Computed values

harmonic transition-state theory on r²SCAN+rVV10//rev-vdW-DF2 run on formation of Mo(NH)Cl4* and HCl* from Mo(HCl)(NH)Cl4* on the Mo/N-terminated (001) facet of β-phase Mo2N (remark: the same calculation in rev-vdW-DF2 missed its lab check on barriers) finished: common logarithm of the rate constant of the back reaction in s⁻¹ per site, at 300 °C and unit coverages = -6.9
harmonic transition-state theory on r²SCAN+rVV10//rev-vdW-DF2 run on the reaction MoOCl4* + AlH3* → AlH3Cl* + MoOCl3* on Mo(110) (remark: the same calculation in rev-vdW-DF2 missed its lab check on barriers; a bond is so stretched that an adsorbate may be little more than its pieces; the barrier may be far too high, as the path may not begin at the reactant's lowest pose; only an estimate, as no saddle converged) finished: common logarithm of the rate constant of the back reaction in s⁻¹ per site, at 300 °C and unit coverages = 0.4
harmonic transition-state theory on rev-vdW-DF2 run on reaction Ru(cymene)(chd)* → Ru(cyclo[C(C(CH3)2)CHCHC(CH3)CHCH])(chd)* + H* on Ru(0001), chd: 1,3-cyclohexadiene, cymene: p-cymene (remark: this method missed its lab check on barriers; a bond is so stretched that an adsorbate may be little more than its pieces) finished: common logarithm of the rate constant of the back reaction in s⁻¹ per site, at 300 °C and unit coverages = -9.0
harmonic transition-state theory on optB88-vdW//rev-vdW-DF2 run on HCN* → CH* + N* on the Al-terminated θ-CuAl2(001) surface (remark: the same calculation in rev-vdW-DF2 missed its lab check on barriers) finished: common logarithm of the rate constant of the back reaction in s⁻¹ per site, at 300 °C and unit coverages = -7.8, common logarithm of the reaction probability per molecule striking the surface from the gas at 300 °C = 0.0
harmonic transition-state theory on rev-vdW-DF2 run on reaction Ti(CH3CH(CH3)O)3* → Ti(CH3CH(CH3)O)2* + CH3CH(CH3)O* on Si-terminated C49-TiSi2(021) (axes a < c < b) (remark: this method missed its lab check on barriers; the surface itself rearranges) finished: common logarithm of the rate constant of the back reaction in s⁻¹ per site, at 300 °C and unit coverages = 4.2
harmonic transition-state theory on optB88-vdW//rev-vdW-DF2 run on dissociation of SiHI2* into SiI2* and H* on Si-terminated hexagonal MoSi2(10-11) (remark: the same calculation in rev-vdW-DF2 missed its lab check on barriers; the surface itself rearranges; the saddle has no imaginary mode on a rigid slab; the barrier may be too low, as DFT didn't follow the whole path) finished: common logarithm of the rate constant of the back reaction in s⁻¹ per site, at 300 °C and unit coverages = 6.5